Simulation summary

monoclinic FeCo2S4 (C2/m); PET-OMat-S (machine-learned potential); lowest optical phonon at the zone centre (negative if imaginary): 130.2 cm⁻¹
orthorhombic WTi3Si2Ge2 (Pmm2); PET-OMAD-S (machine-learned potential); lowest optical phonon at the zone centre (negative if imaginary): 102.3 cm⁻¹
Sn2ZrTiO6 (I4mm); SevenNet-0 (machine-learned potential); lowest optical phonon at the zone centre (negative if imaginary): -56.12 cm⁻¹
orthorhombic TiHf2NbO8 (Pmmm); PET-OMat-S (machine-learned potential); lowest optical phonon at the zone centre (negative if imaginary): -177.3 cm⁻¹